First-principles data

Calculations on a wurtzite Al₀.₆₇Sc₀.₃₃N(0001) capacitor with short-circuited Pt(111) electrodes (8 cation planes thick, ordered alloy with zigzag chains of the rarer cation, fcc Pt strained to fit the film, abrupt single-domain model, with Ta in place of the metal of the electrode's first plane at its top interface, polarized away from the top interface, at the interface that the polarization points away from) with r2SCAN+rVV10 (remark: not checked against measurements; an electrode reconstructed) yield an areal density of contacts between scandium in the film and tantalum in the electrode of 14.5 per nm², a shortest Sc(film)–Ta(electrode) distance of 2.77 angstrom and an average Sc(film)–Ta(electrode) contact distance of 3.25 angstrom.